Crystal  Symmetry  System  Functional  Result
InAl5P6  R3  on the lattice of InGa5P6  DFT-HSE06  average nearest-neighbor distance ⟨d$_{NN}$⟩ 2.378 Å; Al-site bond length averaged over the 4 nearest neighbours 2.374 Å
tetragonal AlAs$_{5}$Ga$_{2}$In$_{2}$  #119  +1.6% biaxial strain in the (001) plane, other dimensions held  DFT-HSE06  average nearest-neighbor distance ⟨d$_{NN}$⟩ 2.534 Å; shortest bond length from Ga to its first coordination sphere 2.510 Å; longest center-to-vertex distance in the Ga coordination polyhedron 2.517 Å
trigonal ordered HgS$_{0.125}$Se$_{0.875}$  #156  on the lattice of Cd8SSe7  DFT-r2SCAN  average nearest-neighbor distance ⟨d$_{NN}$⟩ 2.634 Å; Hg-site bond length averaged over the 4 nearest neighbours 2.643 Å
TiZn2Si  P4/mmm  +2% biaxial strain in the (001) plane, other dimensions held  DFT-r2SCAN  average nearest-neighbor distance ⟨d$_{NN}$⟩ 2.710 Å; shortest bond length from Si to its first coordination sphere 2.710 Å; longest center-to-vertex distance in the Si coordination polyhedron 2.760 Å
alpha-quartz GeO$_{2}$  #152  +4.5% shear strain between [1-100] and [11-20]  DFT-r2SCAN  average nearest-neighbor distance ⟨d$_{NN}$⟩ 1.742 Å; shortest bond length from Ge to its first coordination sphere 1.741 Å; longest center-to-vertex distance in the Ge coordination polyhedron 1.750 Å
orthorhombic Hg$_{3}$Se$_{2}$Te$_{2}$Zn  #35  on the lattice of CdHg3Se2Te2  DFT-PBEsol  average nearest-neighbor distance ⟨d$_{NN}$⟩ 2.642 Å; Zn-site bond length averaged over the 4 nearest neighbours 2.602 Å
monoclinic SSeSi  #12  -4.5% biaxial strain in the (001) plane, other dimensions held  HSE06+D3  average nearest-neighbor distance ⟨d$_{NN}$⟩ 2.161 Å; shortest bond length from S to its first coordination sphere 2.116 Å; longest center-to-vertex distance in the S coordination polyhedron 2.116 Å
AlSbO4  P2/c  on the lattice of AlVO4  DFT-r2SCAN  average nearest-neighbor distance ⟨d$_{NN}$⟩ 1.838 Å; Sb-site bond length averaged over the 6 nearest neighbours 1.949 Å